Relaxed structures from a DFT study of these cases:
- interstitial B in CoSi (P213)
- a neutral Co vacancy in CoSi (P213)
- B trapped at a vacancy of Co in CoSi (P213)
- a neutral Si vacancy in CoSi (P213)
- B trapped at a vacancy of Si in CoSi (P213)
- B migration by the interstitial mechanism in CoSi (P213)

They can include metastable forms, forms that only their symmetry keeps from distorting, and reference structures, such as a clean host or a free molecule. Many lattices were held, and may come from another functional. Learned potentials proposed many of the starting structures, and made any amorphous part.

A supercell (1 B, 64 Co and 64 Si atoms), relaxed in r2SCAN:
129
Lattice="8.7669 0 8.7669 0 8.7669 8.7669 0 -8.7669 8.7669" pbc="T T T"
Co 1.532 -0.665 2.844
Si 0.679 1.507 2.886
Co 0.64 -3.744 5.039
Co 0.663 0.643 5.016
Si 1.533 2.851 5.042
Si 1.467 -1.538 5.092
Si 2.877 0.694 5.896
Co 3.736 -1.585 6.003
Co 1.536 -5.023 7.214
Co 1.551 -0.642 7.217
Co 5.934 -0.644 7.224
Co 1.562 3.737 7.202
Si 0.691 5.881 7.25
Si 0.679 -2.873 7.269
Si 0.69 1.506 7.258
Si 5.067 1.507 7.263
Co 2.825 -2.835 8.134
Si 3.693 -0.681 8.105
Co 2.837 1.553 8.124
Si 3.7 3.699 8.077
Co 0.572 -8.119 9.373
Si 1.482 -5.849 9.419
Co 0.632 -3.729 9.414
Co 5.028 -3.734 9.408
Co 0.648 0.641 9.403
Co 5.024 0.645 9.41
Si 1.51 2.876 9.445
Co 0.644 5.021 9.4
Si 1.48 7.25 9.442
Si 1.504 -1.507 9.457
Si 5.889 -1.505 9.453
Si 5.885 2.88 9.451
Co 3.731 -5.915 10.293
Si 2.877 -3.695 10.274
Co 3.739 -1.549 10.318
Co 8.118 -1.55 10.313
Si 2.878 0.686 10.274
Si 7.237 0.691 10.277
Co 3.744 2.83 10.314
Si 2.871 5.056 10.269
Co 1.558 -5.046 11.601
Co 5.969 -4.955 11.606
Si 0.685 -2.881 11.642
Si 5.065 -2.853 11.649
Co 1.554 -0.644 11.598
Co 5.932 -0.64 11.603
Si 0.702 1.506 11.637
Si 5.068 1.506 11.644
Co 1.548 3.737 11.594
Co 5.939 3.736 11.598
Si 0.672 5.881 11.641
Si 5.06 5.854 11.64
Co 2.952 -7.335 12.39
Si 3.689 -5.062 12.465
Co 2.831 -2.834 12.505
Co 7.219 -2.824 12.517
Si 3.698 -0.684 12.463
Si 8.079 -0.683 12.465
Co 2.835 1.55 12.507
Co 7.218 1.547 12.511
Si 3.704 3.682 12.464
Si 8.084 3.694 12.464
Co 2.812 5.874 12.514
Si 3.616 7.902 12.703
Co 5.049 -8.114 13.811
Co 0.646 -3.756 13.78
Co 5.026 -3.742 13.791
Si 1.508 -1.512 13.831
Si 5.89 -1.501 13.838
Co 0.647 0.636 13.793
Co 5.028 0.64 13.788
Si 1.51 2.874 13.832
Si 5.896 2.873 13.834
Co 5.024 5.017 13.796
Si 5.922 -5.866 13.876
Si 5.901 7.251 13.862
Si 2.878 0.68 14.64
Co 3.741 -5.942 14.679
Co 8.128 -5.919 14.701
Si 2.878 -3.7 14.652
Si 7.257 -3.689 14.663
Co 3.743 -1.555 14.693
Co 8.113 -1.544 14.709
Si 7.265 0.684 14.657
Co 3.748 2.835 14.695
Co 8.139 2.822 14.695
Si 2.875 5.044 14.675
Si 7.27 5.059 14.651
Co 5.928 -5.015 15.996
Si 5.064 -2.874 16.027
Co 1.545 -0.64 15.975
Co 5.928 -0.631 15.992
Si 0.667 1.509 16.002
Si 5.073 1.513 16.013
Co 5.942 3.74 15.979
Si 5.084 5.878 16.041
Si 3.702 -0.676 16.811
Co 2.827 1.572 16.832
Si 3.701 3.712 16.839
Si 8.092 3.693 16.839
Si 8.068 8.067 16.836
Co 7.207 -7.208 16.89
Si 8.073 -5.062 16.852
Co 2.834 -2.821 16.901
Co 7.216 -2.832 16.893
Si 8.081 -0.68 16.851
Co 7.207 1.55 16.904
Co 7.222 5.928 16.886
Co 5.015 -3.732 18.181
Si 5.904 -1.521 18.204
Co 5.011 0.644 18.211
Si 5.899 2.904 18.208
Si 2.639 0.769 18.86
Si 7.258 -3.697 19.045
Si 7.297 0.682 19.049
Si 7.273 5.083 19.025
Co 8.126 -5.934 19.083
Co 3.739 -1.514 19.097
Co 8.116 -1.544 19.093
Co 8.134 2.838 19.084
B 4.157 0.226 19.951
Co 5.897 -0.627 20.369
Si 5.248 1.745 20.493
Si 8.095 -0.689 21.237
Si 8.107 3.717 21.234
Co 7.205 -2.823 21.275
Co 7.277 1.557 21.297
Si 7.27 0.683 23.437
Co 8.13 -1.558 23.465

A supercell (1 B, 63 Co and 64 Si atoms), relaxed in r2SCAN:
128
Lattice="8.7669 0 8.7669 0 8.7669 8.7669 0 -8.7669 8.7669" pbc="T T T"
Si 0.672 1.504 2.816
B 1.795 -0.407 3.659
Co 0.642 -3.735 5.037
Co 0.665 0.569 4.971
Si 1.516 2.871 5.063
Si 1.483 -1.613 5.303
Si 2.909 0.668 5.939
Co 3.765 -1.556 5.968
Co 1.547 -5.017 7.215
Co 5.939 -0.635 7.222
Co 1.548 3.741 7.214
Si 0.65 -2.891 7.309
Co 1.548 -0.617 7.276
Si 0.686 1.52 7.282
Si 5.074 1.517 7.269
Si 0.686 5.896 7.261
Co 2.823 -2.833 8.136
Si 3.708 -0.687 8.108
Co 2.838 1.561 8.137
Si 3.695 3.705 8.076
Co 0.647 -8.137 9.416
Si 1.509 -5.886 9.448
Co 5.014 -3.751 9.409
Co 0.638 -3.749 9.425
Si 5.881 -1.508 9.449
Co 0.64 0.65 9.42
Co 5.024 0.649 9.415
Co 0.64 5.037 9.408
Si 1.506 -1.509 9.475
Si 1.507 2.889 9.458
Si 5.883 2.883 9.453
Si 1.534 7.3 9.452
Co 3.725 -5.972 10.339
Si 2.874 -3.71 10.28
Co 3.739 -1.554 10.322
Co 8.157 -1.545 10.34
Si 2.876 0.693 10.282
Si 7.264 0.676 10.275
Co 3.737 2.851 10.323
Si 2.859 5.1 10.268
Co 1.554 -5.048 11.612
Co 5.927 -5.028 11.599
Si 0.684 -2.885 11.648
Si 5.056 -2.886 11.642
Co 1.55 -0.639 11.604
Co 5.911 -0.644 11.589
Si 0.686 1.512 11.645
Si 5.064 1.515 11.642
Co 5.928 3.746 11.604
Co 1.561 3.761 11.605
Si 0.639 5.859 11.63
Si 5.071 5.895 11.628
Si 3.855 8.088 12.433
Co 2.763 -7.364 12.483
Si 3.689 -5.084 12.469
Co 2.826 -2.84 12.508
Co 7.211 -2.834 12.501
Si 3.689 -0.684 12.466
Si 8.018 -0.692 12.468
Co 7.227 1.536 12.497
Co 2.83 1.561 12.507
Si 3.69 3.715 12.459
Si 8.081 3.69 12.464
Co 2.72 6.159 12.485
Co 5.047 -8.119 13.809
Si 5.888 -5.89 13.837
Co 0.636 -3.752 13.79
Co 5.017 -3.748 13.789
Si 1.504 -1.507 13.832
Si 5.873 -1.508 13.831
Co 0.64 0.647 13.79
Co 5.02 0.649 13.784
Si 1.505 2.884 13.835
Si 5.891 2.881 13.828
Co 5.002 5.038 13.764
Si 5.91 7.257 13.851
Si 2.875 0.695 14.649
Co 3.726 -5.947 14.682
Co 8.125 -5.924 14.7
Si 2.871 -3.702 14.653
Si 7.247 -3.699 14.657
Co 3.738 -1.553 14.69
Co 8.092 -1.54 14.721
Si 7.243 0.689 14.659
Co 3.741 2.846 14.692
Co 8.143 2.803 14.693
Si 2.884 5.069 14.653
Si 7.263 5.062 14.655
Co 5.927 -5.024 15.984
Si 5.062 -2.875 16.023
Co 1.547 -0.63 15.969
Co 5.929 -0.636 15.981
Si 0.681 1.514 16.019
Si 5.063 1.514 16.024
Co 5.936 3.745 15.976
Si 5.07 5.884 16.034
Si 3.7 -0.68 16.821
Si 8.083 3.7 16.847
Co 7.22 -7.215 16.901
Si 8.076 -5.07 16.85
Co 2.83 -2.829 16.875
Co 7.208 -2.838 16.896
Si 8.067 -0.677 16.868
Co 2.823 1.554 16.887
Co 7.212 1.559 16.894
Si 3.693 3.694 16.851
Co 7.214 5.937 16.899
Si 8.083 8.08 16.851
Co 5.015 -3.734 18.173
Si 5.9 -1.503 18.206
Co 5.019 0.635 18.167
Si 5.877 2.871 18.219
Si 7.254 -3.698 19.043
Si 2.831 0.615 19.017
Si 7.264 0.697 19.037
Si 7.246 5.065 19.03
Co 8.113 -5.922 19.073
Co 8.126 -1.555 19.091
Co 3.743 -1.544 19.059
Co 8.127 2.839 19.086
Co 5.968 -0.641 20.352
Si 5.081 1.504 20.405
Si 8.093 -0.687 21.236
Si 8.079 3.697 21.234
Co 7.212 -2.836 21.278
Co 7.22 1.555 21.28
Si 7.271 0.69 23.431
Co 8.128 -1.553 23.47

A supercell (1 B, 63 Co and 64 Si atoms), relaxed in r2SCAN:
128
Lattice="8.7669 0 8.7669 0 8.7669 8.7669 0 -8.7669 8.7669" pbc="T T T"
Si 1.242 -0.212 2.827
B 0.547 1.927 3.17
Co 0.607 0.631 4.873
Co 0.645 -3.741 5.039
Si 1.506 2.884 5.056
Si 1.495 -1.543 5.156
Co 3.728 -1.534 5.923
Si 2.86 0.687 5.865
Co 1.552 -5.026 7.223
Co 1.538 -0.613 7.218
Co 5.933 -0.636 7.218
Co 1.55 3.741 7.215
Si 0.675 -2.883 7.28
Si 0.685 1.519 7.269
Si 5.071 1.509 7.256
Si 0.686 5.891 7.256
Co 2.829 -2.825 8.126
Si 3.695 -0.676 8.08
Co 2.833 1.553 8.117
Si 3.706 3.687 8.073
Co 0.673 -8.174 9.446
Co 0.644 -3.754 9.418
Co 5.024 -3.737 9.408
Si 5.881 -1.495 9.45
Co 0.641 0.643 9.409
Co 5.029 0.648 9.407
Si 1.511 2.878 9.449
Co 0.648 5.042 9.416
Si 1.554 7.243 9.374
Si 1.511 -5.915 9.492
Si 1.504 -1.507 9.456
Si 5.904 2.871 9.462
Co 3.745 -5.937 10.325
Si 2.87 -3.706 10.272
Co 3.732 -1.552 10.312
Si 2.877 0.688 10.27
Si 7.276 0.704 10.306
Co 3.743 2.838 10.316
Si 2.877 5.072 10.272
Co 8.253 -1.488 10.441
Co 1.528 -5.036 11.637
Co 5.929 -5.03 11.598
Si 0.681 -2.877 11.647
Si 5.047 -2.892 11.639
Co 1.547 -0.641 11.597
Co 5.892 -0.642 11.577
Si 0.685 1.502 11.643
Si 5.062 1.518 11.643
Co 1.563 3.726 11.603
Co 5.939 3.743 11.6
Si 5.064 5.887 11.636
Si 0.661 5.8 11.655
Co 2.721 -7.311 12.419
Si 3.735 8.086 12.435
Si 3.681 -5.083 12.463
Co 7.2 -2.853 12.501
Co 2.823 -2.84 12.506
Si 3.681 -0.685 12.463
Co 2.832 1.554 12.507
Co 7.214 1.59 12.531
Si 3.701 3.701 12.465
Si 8.07 3.725 12.486
Co 2.777 6.004 12.496
Si 7.855 -0.683 12.588
Co 5.018 -8.117 13.78
Si 5.885 -5.897 13.833
Co 5.016 -3.757 13.791
Co 0.634 -3.731 13.805
Si 1.5 -1.505 13.831
Co 0.638 0.641 13.79
Co 5.024 0.638 13.784
Si 1.508 2.873 13.844
Si 5.884 2.889 13.841
Co 5.011 5.037 13.785
Si 5.886 7.267 13.835
Si 5.845 -1.539 13.85
Si 2.872 -3.706 14.65
Si 2.878 0.688 14.647
Co 3.721 -5.952 14.673
Co 8.123 -5.936 14.703
Si 7.257 -3.71 14.664
Co 3.732 -1.557 14.693
Co 8.103 -1.542 14.713
Si 7.242 0.71 14.681
Co 3.743 2.838 14.699
Co 8.138 2.829 14.714
Si 2.881 5.067 14.661
Si 7.254 5.084 14.666
Co 5.94 -5.039 15.988
Si 5.073 -2.89 16.026
Co 1.551 -0.634 15.973
Co 5.936 -0.648 15.981
Si 0.686 1.509 16.026
Si 5.074 1.514 16.018
Co 5.938 3.758 15.984
Si 5.066 5.903 16.028
Si 3.711 -0.686 16.822
Si 3.696 3.706 16.85
Co 7.234 -7.221 16.911
Si 8.093 -5.085 16.866
Co 2.856 -2.856 16.867
Co 7.22 -2.847 16.895
Si 8.075 -0.684 16.86
Co 2.83 1.56 16.879
Co 7.22 1.56 16.893
Si 8.084 3.712 16.856
Co 7.224 5.965 16.925
Si 8.088 8.097 16.855
Co 5.029 -3.751 18.174
Si 5.902 -1.521 18.213
Co 5.051 0.632 18.152
Si 5.896 2.885 18.216
Si 7.272 -3.715 19.043
Si 2.948 0.684 18.966
Si 7.268 0.689 19.039
Si 7.26 5.079 19.046
Co 8.179 -5.985 19.142
Co 8.126 -1.556 19.085
Co 3.73 -1.549 19.074
Co 8.133 2.839 19.085
Co 5.938 -0.646 20.353
Si 5.071 1.503 20.399
Si 8.081 -0.686 21.232
Si 8.078 3.683 21.242
Co 7.209 -2.828 21.277
Co 7.215 1.546 21.274
Si 7.26 0.687 23.426
Co 8.12 -1.543 23.476

A supercell (1 B, 64 Co and 63 Si atoms), relaxed in r2SCAN:
128
Lattice="8.7669 0 8.7669 0 8.7669 8.7669 0 -8.7669 8.7669" pbc="T T T"
Co 1.518 -0.57 2.829
B 0.729 1.459 2.922
Co 0.637 -3.741 5.02
Co 0.636 0.672 4.953
Si 1.487 2.877 5.042
Si 1.498 -1.485 5.054
Co 3.739 -1.548 5.931
Si 2.861 0.692 5.868
Co 1.554 -5.024 7.217
Co 1.548 -0.631 7.203
Co 5.936 -0.637 7.213
Si 0.685 1.505 7.249
Co 1.554 3.743 7.208
Si 0.684 -2.879 7.262
Si 5.069 1.506 7.262
Si 0.686 5.89 7.263
Co 2.827 -2.829 8.129
Si 3.694 -0.682 8.077
Co 2.827 1.553 8.124
Si 3.7 3.695 8.081
Co 0.632 -8.128 9.414
Co 0.638 -3.759 9.41
Co 5.019 -3.746 9.404
Co 0.638 0.638 9.403
Co 5.024 0.636 9.408
Co 0.639 5.023 9.406
Si 1.506 -5.918 9.48
Si 1.504 -1.508 9.451
Si 5.889 -1.504 9.452
Si 1.506 2.878 9.451
Si 5.907 2.867 9.47
Si 1.506 7.272 9.462
Co 3.745 -5.938 10.322
Si 2.873 -3.703 10.276
Co 3.742 -1.555 10.319
Co 8.129 -1.555 10.321
Si 2.878 0.685 10.272
Si 7.287 0.685 10.302
Co 3.747 2.829 10.323
Si 2.878 5.07 10.274
Co 1.551 -5.03 11.592
Co 5.935 -5.023 11.599
Si 0.685 -2.886 11.646
Si 5.067 -2.88 11.646
Co 1.552 -0.639 11.596
Co 5.932 -0.642 11.595
Si 0.684 1.506 11.645
Si 5.077 1.504 11.646
Co 1.552 3.747 11.598
Co 5.949 3.74 11.598
Si 0.685 5.901 11.645
Si 5.069 5.889 11.644
Si 8.081 -0.659 12.447
Co 2.76 -7.213 12.478
Si 3.685 -5.079 12.466
Co 2.829 -2.831 12.514
Co 7.214 -2.824 12.514
Si 3.697 -0.687 12.465
Co 2.829 1.554 12.512
Co 7.221 1.558 12.511
Si 3.698 3.699 12.464
Si 8.109 3.67 12.466
Co 2.821 5.947 12.508
Si 3.676 8.096 12.458
Co 5.011 -8.124 13.781
Si 5.888 -5.891 13.838
Co 5.02 -3.751 13.79
Co 0.635 -3.742 13.793
Si 1.505 -1.506 13.837
Si 5.891 -1.507 13.835
Co 0.636 0.638 13.789
Co 5.021 0.636 13.789
Si 1.505 2.878 13.838
Si 5.893 2.874 13.833
Co 5.02 5.022 13.787
Si 5.884 7.263 13.833
Si 7.269 0.685 14.645
Co 3.739 -5.943 14.699
Co 8.128 -5.939 14.706
Si 2.876 -3.7 14.657
Si 7.263 -3.698 14.66
Co 3.747 -1.556 14.707
Co 8.133 -1.549 14.699
Si 2.877 0.685 14.657
Co 3.746 2.831 14.702
Co 8.129 2.828 14.705
Si 2.873 5.073 14.654
Si 7.259 5.069 14.655
Co 5.945 -5.027 15.989
Si 5.072 -2.881 16.032
Co 1.554 -0.639 15.982
Co 5.941 -0.639 15.98
Si 0.686 1.505 16.037
Si 5.07 1.505 16.027
Co 5.937 3.746 15.979
Si 5.066 5.892 16.026
Si 8.082 -0.688 16.847
Si 3.695 3.698 16.848
Si 8.081 3.698 16.849
Co 7.217 -7.215 16.909
Si 8.091 -5.086 16.867
Co 2.83 -2.83 16.901
Co 7.217 -2.838 16.905
Si 3.697 -0.685 16.85
Co 2.833 1.556 16.892
Co 7.213 1.552 16.894
Co 7.211 5.938 16.896
Si 8.083 8.084 16.853
Co 5.029 -3.755 18.177
Si 5.888 -1.51 18.222
Co 5.015 0.637 18.174
Si 5.889 2.876 18.219
Si 2.85 0.703 19.04
Si 7.258 0.684 19.039
Si 7.259 5.069 19.041
Si 7.277 -3.717 19.05
Co 8.13 -1.556 19.088
Co 3.739 -1.549 19.093
Co 8.128 2.83 19.087
Co 8.198 -6.007 19.157
Co 5.931 -0.636 20.364
Si 5.056 1.506 20.412
Si 8.079 -0.688 21.232
Si 8.079 3.699 21.233
Co 7.214 -2.833 21.281
Co 7.21 1.553 21.279
Si 7.258 0.686 23.425
Co 8.126 -1.552 23.472
